crystal  symmetry  case  functional  result
rock salt barium selenide  Fm-3m, no. 225  +1% (001) biaxial strain, out-of-plane dimension fixed  GGA-PBEsol  total energy per atom referenced to zero strain 2.023 meV atom⁻¹; mean in-plane stress (negative in compression) 1.003 GPa
zinc-blende ZnSe  F-43m  +2% uniaxial strain along [001], other dimensions held  Stillinger-Weber (force field)  total energy per atom referenced to zero strain 2.650 meV atom⁻¹; uniaxial tensile stress (negative in compression) 1.877 GPa